formula & space group & case & theory & remark & hole mass (harmonic mean over directions) [m_e] \\
\hline
ordered Ge0.7Si0.3 & R3m & biaxially strained by -0.8% in the (10-10) plane & GFN1-xTB (tight binding) & doubtful: the gap is so narrow that the bands may be inverted & 0.103 \\